Simulation summary

We ran PBEsol on ThPt₂Si₂ in #139 (under biaxial strain of -3.6% in the (100) plane) (remark: without LO-TO splitting) and found that its highest zone-center phonon frequency is 484 cm-1.